HSE06 on r²SCAN geometries gives an O atom (bonded to 1 In and 2 Ga; 2.71 Å from the defect) at an O vacancy holding one H (charge -1; as H on metal; the missing O was bonded to 1 In and 2 Ga; nearest metals Ga at 1.8 Å, Ga at 1.8 Å, In at 2.1 Å, Ga at 3.6 Å and Ga at 3.6 Å) in In-Ga-Zn oxide (amorphous, 2:3:1 metal atomic ratio) (remark: such values missed their lab check; a learned potential made the glass; it may ionize in a larger cell; metals trap two of the electrons, and in HSE06 such forms are almost never as stable as charge +1) a ¹⁷O quadrupolar coupling constant C_Q of 6.00 MHz.

r²SCAN gives an O atom (bonded to 1 In and 2 Zn; 3.60 Å from the defect) at an O vacancy holding one H (charge +1; as H on metal; the missing O was bonded to 2 In and 1 Ga; nearest metals Ga at 1.7 Å, In at 2.1 Å, Zn at 3.3 Å, In at 3.4 Å and In at 3.6 Å) in a-InGaZnO₄ (low density, 4.75 g/cc) (remark: such values missed their lab check; a learned potential made the glass; includes a lasting rearrangement of the glass) a ¹⁷O quadrupolar coupling constant C_Q of 3.73 MHz and an EFG asymmetry parameter η of 0.34.

LAK on r²SCAN geometries predicts that an O atom (bonded to 2 In and 1 Zn; to 2 In and 2 Zn without the defect; 2.90 Å from the defect) at interstitial H (charge -1; as H on metal; nearest metals Zn at 1.5 Å, Zn at 1.9 Å, Zn at 2.3 Å, In at 2.7 Å and Zn at 3.3 Å) in In-Ga-Zn oxide (amorphous, 2:1:2 metal atomic ratio) (remark: such values missed their lab check; a learned potential made the glass; usually not the lowest form at this charge; includes a lasting rearrangement of the glass) has a ¹⁷O quadrupolar coupling constant C_Q of 3.24 MHz.

LAK on r²SCAN geometries predicts that an O atom (bonded to 4 Ga; to 3 Ga without the defect; 2.72 Å from the defect) at an O vacancy holding one H (charge +1; as H on metal; the missing O was bonded to 3 Ga; nearest metals Ga at 1.7 Å, Ga at 1.8 Å, Ga at 2.4 Å, Ga at 3.0 Å and Ga at 3.1 Å) in amorphous form of Ga₂O₃ (remark: such values missed their lab check; a learned potential made the glass; includes a lasting rearrangement of the glass) has a ¹⁷O quadrupolar coupling constant C_Q of 3.05 MHz.

r²SCAN predicts that an O atom (bonded to 1 In, 1 Ga and 2 Zn; 3.64 Å from the defect) at an O vacancy holding two H (charge +2; as one H on metal and a hydroxyl; the missing O was bonded to 4 In; nearest metals In at 2.0 Å, In at 2.2 Å, In at 2.3 Å, In at 2.5 Å and Ga at 3.5 Å) in amorphous In-Ga-Zn oxide (In:Ga:Zn = 3:1:2) (remark: such values missed their lab check; a learned potential made the glass; includes a lasting rearrangement of the glass) has a ¹⁷O quadrupolar coupling constant C_Q of -2.09 MHz and an EFG asymmetry parameter η of 0.70.

r²SCAN gives an O atom (bonded to 4 In; 3.14 Å from the defect) at an O vacancy (charge +2; the missing O was bonded to 4 In; nearest metals In at 2.2 Å, In at 2.4 Å, In at 2.4 Å, In at 2.7 Å and In at 4.0 Å) in amorphous form of In₂O₃ (remark: such values missed their lab check; a learned potential made the glass) a ¹⁷O quadrupolar coupling constant C_Q of 1.67 MHz and an EFG asymmetry parameter η of 0.27.

r²SCAN predicts that an O atom (bonded to 4 In at 2.17 to 2.31 Å) (the higher in coupling of 2 such) in amorphous In-Zn oxide (In:Zn = 5:1) (defect-free, quenched sample 2) (remark: such values missed their lab check; a learned potential made the glass; the sign means little, as η is near 1) has a ¹⁷O quadrupolar coupling constant C_Q of 1.75 MHz and an EFG asymmetry parameter η of 0.99.

LAK on r²SCAN geometries gives an O atom (bonded to 1 In, 1 Ga and 2 Zn at 1.84 to 2.38 Å) in amorphous In-Ga-Zn oxide (In:Ga:Zn = 5:1:6) (defect-free, quenched sample 1) (remark: such values missed their lab check; a learned potential made the glass) a ¹⁷O quadrupolar coupling constant C_Q of -3.50 MHz.

r²SCAN gives an O atom (bonded to 2 In and 1 Ga; 3.04 Å from the defect) at an O vacancy holding one H (charge +1; as H on metal; the missing O was bonded to 1 In and 2 Ga; nearest metals Ga at 1.8 Å, Ga at 2.2 Å, In at 2.3 Å, In at 3.2 Å and Ga at 3.2 Å) in a-In-Ga-O (cation ratio In:Ga = 3:1) (remark: such values missed their lab check; a learned potential made the glass) a ¹⁷O quadrupolar coupling constant C_Q of 5.19 MHz and an EFG asymmetry parameter η of 0.00.

HSE06 on r²SCAN geometries gives an O atom (bonded to 4 In; 3.20 Å from the defect) at an O vacancy holding one H (charge +1; as H on metal; the missing O was bonded to 4 In; nearest metals In at 2.2 Å, In at 2.2 Å, In at 2.3 Å, In at 2.3 Å and In at 3.4 Å) in In-Ga-Zn oxide (amorphous, 10:1:1 metal atomic ratio) (remark: such values missed their lab check; a learned potential made the glass) a ¹⁷O quadrupolar coupling constant C_Q of 1.99 MHz.

r²SCAN with semicore states gives an O atom (bonded to 1 In and 3 Zn at 1.92 to 2.19 Å) in amorphous In-Ga-Zn oxide (In:Ga:Zn = 1:1:4) (defect-free, quenched sample 4) (remark: such values missed their lab check; a learned potential made the glass) a ¹⁷O quadrupolar coupling constant C_Q of -2.29 MHz.

r²SCAN gives an O atom (bonded to 2 Ga and 1 Zn; 3.44 Å from the defect) at interstitial H (charge +1; as a hydroxyl; nearest metals Ga at 2.4 Å, Ga at 2.4 Å, Ga at 2.9 Å, Ga at 3.1 Å and Ga at 3.7 Å) in a-Ga-Zn-O (cation ratio Ga:Zn = 1:1) (remark: such values missed their lab check; a learned potential made the glass) a ¹⁷O quadrupolar coupling constant C_Q of 5.33 MHz and an EFG asymmetry parameter η of 0.48.

LAK on r²SCAN geometries gives an O atom (bonded to 2 In and 1 Ga; 2.73 Å from the defect) at an O vacancy (charge 0; the missing O was bonded to 2 In and 1 Ga; nearest metals Ga at 1.6 Å, In at 1.9 Å, In at 2.4 Å, Ga at 3.0 Å and Ga at 3.4 Å) in a-In-Ga-O (cation ratio In:Ga = 1:2) (remark: such values missed their lab check; a learned potential made the glass) a ¹⁷O quadrupolar coupling constant C_Q of 5.95 MHz.

LAK on r²SCAN geometries gives an O atom (bonded to 2 In and 2 Ga; 2.90 Å from the defect) at an O vacancy holding one H (charge -1; as H on metal; the missing O was bonded to 2 In and 2 Ga; nearest metals Ga at 1.8 Å, Ga at 2.2 Å, In at 2.3 Å, In at 2.3 Å and Ga at 3.4 Å) in In-Ga-Zn oxide (amorphous, 4:1:1 metal atomic ratio) (remark: such values missed their lab check; a learned potential made the glass; the structure isn't a minimum in HSE06; it may ionize in a larger cell; metals trap two of the electrons, and in HSE06 such forms are almost never as stable as charge +1) a ¹⁷O quadrupolar coupling constant C_Q of -2.23 MHz.

HSE06 on r²SCAN geometries gives an O atom (bonded to 3 In and 1 Ga at 1.99 to 2.24 Å) in amorphous In-Ga-Zn oxide (In:Ga:Zn = 3:1:1) (defect-free, quenched sample 4) (remark: such values missed their lab check; a learned potential made the glass) a ¹⁷O quadrupolar coupling constant C_Q of -1.49 MHz.

r²SCAN gives an O atom (bonded to 4 Zn; 2.56 Å from the defect) at an O vacancy holding one H (charge -1; as H on metal; the missing O was bonded to 4 Zn; nearest metals Zn at 1.8 Å, Zn at 1.9 Å, Zn at 2.1 Å, Zn at 2.7 Å and Zn at 3.1 Å) in a-In-Zn-O (cation ratio In:Zn = 1:5) (remark: such values missed their lab check; a learned potential made the glass; it may ionize in a larger cell; metals trap two of the electrons, and in HSE06 such forms are almost never as stable as charge +1) a ¹⁷O quadrupolar coupling constant C_Q of -1.71 MHz and an EFG asymmetry parameter η of 0.88.